When Ti₃O (R3̄c, rhombohedral) (on the lattice of Zr3O) is calculated with GGA-PBEsol, the lowest zone-centre optic mode frequency (negative when imaginary) is 87.34 cm-1.
We ran GGA-PBEsol on KCdSbBrCl5 (P1) and found that its lowest zone-centre optic mode frequency (negative when imaginary) is 29.03 cm-1, its mean electronic dielectric constant ε_∞ is 3.389 and its direction-averaged n(0) is 1.841.
When defect chalcopyrite manganese gallium selenide (-2.4% biaxial strain in the (001) plane) is calculated with B3LYP, the lowest zone-centre optic mode frequency (negative when imaginary) is 76.46 cm-1.
We ran HSE on MgZrNi₂ (Fm3̄m, cubic) (+1.5% shear strain between [001] and [110]) and found that its lowest zone-centre optic mode frequency (negative when imaginary) is 99.98 cm-1.
We ran MACE-MPA-0 (machine-learned potential) on LaScInN₃ (P2/m, monoclinic) and found that its lowest zone-centre optic mode frequency (negative when imaginary) is -232.4 cm-1.
When CoNiCuSn₂ (P3m1, trigonal) (-2% biaxial strain in the (11-20) plane) is calculated with r²SCAN, the lowest zone-centre optic mode frequency (negative when imaginary) is 104.5 cm-1.
We ran GGA-PBEsol on SrSnN₂ (I4̄2d, tetragonal) (on the lattice of CaSnN2) and found that its lowest zone-centre optic mode frequency (negative when imaginary) is 129.9 cm-1.
When Ba₂ZnAl (R3m, rhombohedral) is calculated with HSE, the lowest zone-centre optic mode frequency (negative when imaginary) is 46.91 cm-1.
We ran PET-OMat-S (machine-learned potential) on LuMgNO (P4/mmm, tetragonal) and found that its lowest zone-centre optic mode frequency (negative when imaginary) is 124.1 cm-1.
We ran GGA-PBEsol on RbZn4P2As (P4/mmm) and found that its lowest zone-centre optic mode frequency (negative when imaginary) is -60.57 cm-1.
We ran SG4 on AuAlS₂ (R3̄m, rhombohedral) and found that its lowest zone-centre optic mode frequency (negative when imaginary) is 85.95 cm-1.
When TiNbWAl (P4mm, tetragonal) (at 5 GPa) is calculated with HSE, the lowest zone-centre optic mode frequency (negative when imaginary) is 153.2 cm-1.